GGA-PBEsol run on ZrTiSi₂Se₂ [P4mm, no. 99] finished: calculated highest occupied to lowest unoccupied eigenvalue gap = 0.000 eV
HSE run on Ge₁₁Si [R3, no. 146], neutral germanium vacancy (VGe) (site 3 of 7), simulation box of 48 atoms finished: calculated highest occupied to lowest unoccupied eigenvalue gap = 0.000 eV
HSE run on K₂NaIrH₆ [Fm3̄m, no. 225], titanium-for-iridium substitution (TiIr), site fraction 1/4 finished: calculated highest occupied to lowest unoccupied eigenvalue gap = 2.706 eV, net μ_spin per cell = 1 μB, max. atomic spin moment ms = 0.858 μB
HSE run on langasite-type Ba₃Ga₃Si₂NbO₁₄, hydrogen-for-oxygen substitution (HO) (site 1 of 3), dopant: H, 7.14% finished: calculated highest occupied to lowest unoccupied eigenvalue gap = 0.079 eV, net μ_spin per cell = 1 μB, max. atomic spin moment ms = 0.735 μB
r²SCAN run on chalcopyrite copper indium sulfide, thallium-for-indium substitution (TlIn), dopant: Tl, 10% finished: calculated highest occupied to lowest unoccupied eigenvalue gap = 0.194 eV
HSE run on Ni5GaSe2, neutral Se vacancy in a sheet, 32-atom cell finished: calculated highest occupied to lowest unoccupied eigenvalue gap = 0.000 eV
WC run on CrAuSe4 [P2/m] finished: calculated highest occupied to lowest unoccupied eigenvalue gap = 0.000 eV
vdW-DF-cx run on B₄P₃As [P3m1, no. 156], neutral boron vacancy (VB) (site 3 of 4), simulation box of 32 atoms finished: calculated highest occupied to lowest unoccupied eigenvalue gap = 0.000 eV
r²SCAN run on Ga7P5Sb2 [Cm] finished: calculated highest occupied to lowest unoccupied eigenvalue gap = 0.143 eV
HSE12 run on perovskite copper selenite [Pnma, no. 62], tellurium-for-selenium substitution (TeSe), dopant: Te, 25% finished: calculated highest occupied to lowest unoccupied eigenvalue gap = 3.745 eV, net μ_spin per cell = 4 μB, max. atomic spin moment ms = 0.780 μB
vdW-DF2 run on NaCl-type tin selenide, calcium-for-tin substitution (CaSn), site fraction 1/16 finished: calculated highest occupied to lowest unoccupied eigenvalue gap = 0.064 eV
HSE run on Sb4Te3 [R-3m] finished: calculated highest occupied to lowest unoccupied eigenvalue gap = 0.082 eV
LC-ωPBE run on Li₂InGaSe₄ [I4̄, no. 82], lead-for-gallium substitution (PbGa), site fraction 1/5 finished: calculated highest occupied to lowest unoccupied eigenvalue gap = 4.952 eV, net μ_spin per cell = 1 μB, max. atomic spin moment ms = 0.159 μB
GGA-PBEsol run on Ti₄AlN₃ MAX phase, nickel-for-titanium substitution (NiTi) (6-fold site), dopant: Ni, 12.5% finished: calculated highest occupied to lowest unoccupied eigenvalue gap = 0.000 eV
GGA-PBEsol run on AcFePb₂O₆ [R3, no. 146], bismuth-for-lead substitution (BiPb) (site 2 of 2), site fraction 1/6 finished: calculated highest occupied to lowest unoccupied eigenvalue gap = 0.000 eV
HSE run on In₇GaAs₆Sb₂ [Pm, no. 6], neutral antimony vacancy (VSb) (next to 4 In), simulation box of 32 atoms finished: calculated highest occupied to lowest unoccupied eigenvalue gap = 0.000 eV
DFT-LDA run on InGa6AlP8 [P1], neutral Ga vacancy (site 2 of 6), 32-atom cell finished: calculated highest occupied to lowest unoccupied eigenvalue gap = 0.000 eV
HSEsol run on Ba₂OsHO₆ [Cm, no. 8] (remark: not the ground state) finished: calculated highest occupied to lowest unoccupied eigenvalue gap = 1.308 eV, max. atomic spin moment ms = 0.450 μB
DFT-LDA run on Nb₄AsP₃ [Pc, no. 7] (remark: doubtful) finished: calculated highest occupied to lowest unoccupied eigenvalue gap = 0.053 eV
DD-r2SCANH run on Cu₄P₃Se₄ [P1̄, no. 2], sulfur-for-phosphorus substitution (SP) (site 2 of 3), site fraction 1/12 finished: calculated highest occupied to lowest unoccupied eigenvalue gap = 1.066 eV, net μ_spin per cell = 1 μB, max. atomic spin moment ms = 0.440 μB
optB88-vdW run on MgCu₂SiSSe₃ [Cm, no. 8], chlorine-for-sulfur substitution (ClS), site fraction 1/4 finished: calculated highest occupied to lowest unoccupied eigenvalue gap = 0.225 eV
HSE run on antiperovskite Ba₃SnO [Pm3̄m, no. 221], germanium-for-tin substitution (GeSn), site fraction 1/7 finished: calculated highest occupied to lowest unoccupied eigenvalue gap = 0.000 eV
WC run on Sn₃Ge₃Se₅Te [P3m1, no. 156], bismuth-for-tin substitution (BiSn) (site 2 of 3), site fraction 1/9 finished: calculated highest occupied to lowest unoccupied eigenvalue gap = 0.000 eV
HSE run on orthorhombic copper germanate [Pmma, no. 51], iron-for-germanium substitution (FeGe), site fraction 1/6 (remark: not the ground state) finished: calculated highest occupied to lowest unoccupied eigenvalue gap = 0.000 eV
optPBE-vdW run on Cs₂Mn₃Te₄ [Ibam, no. 72] (remark: not the ground state) finished: calculated highest occupied to lowest unoccupied eigenvalue gap = 0.191 eV
r²SCAN run on β-tungsten disilicide, ruthenium-for-silicon substitution (RuSi), dopant: Ru, 16.7% finished: calculated highest occupied to lowest unoccupied eigenvalue gap = 0.000 eV
HSE run on In₄Ga₂As₅Sb [P2, no. 3], neutral arsenic vacancy (VAs) (site 2 of 3), simulation box of 24 atoms finished: calculated highest occupied to lowest unoccupied eigenvalue gap = 0.000 eV
HSE run on Hg₂STe [I4̄2d, no. 122], bromine-for-sulfur substitution (BrS), site fraction 1/8 finished: calculated highest occupied to lowest unoccupied eigenvalue gap = 0.000 eV
GGA-PBEsol run on Ga₂B₄As₃Sb₃ [P3m1, no. 156], neutral gallium vacancy (VGa) (next to 3 As and 1 Sb), simulation box of 36 atoms finished: calculated highest occupied to lowest unoccupied eigenvalue gap = 0.000 eV
GGA-PBEsol run on InGaN₂ [Amm2, no. 38], neutral gallium vacancy (VGa) (site 2 of 2), simulation box of 32 atoms finished: calculated highest occupied to lowest unoccupied eigenvalue gap = 0.000 eV
HSE run on In₅As₂Sb₃ [Cm, no. 8], neutral indium antisite on the antimony site (InSb) (site 1 of 2), simulation box of 30 atoms finished: calculated highest occupied to lowest unoccupied eigenvalue gap = 0.000 eV
HSE run on In₄Ga₂P₃As₃ [P4̄m2, no. 115], neutral indium antisite on the arsenic site (InAs) (next to 4 Ga), simulation box of 24 atoms (remark: doubtful: the moment doesn't fit the electron count, so bands are partly filled on this k-mesh) finished: calculated highest occupied to lowest unoccupied eigenvalue gap = 0.000 eV, net μ_spin per cell = 1 μB, max. atomic spin moment ms = 0.201 μB